Calculated properties

According to vdW-DF2, benzotriazole adsorbed on bare θ-TaN(0001), ending in Ta (coverage 1.12 per nm², intact) (remark: the surface is metastable, as it has a lower form) has a shortest bond from adsorbate N to surface Ta of 2.12 Å.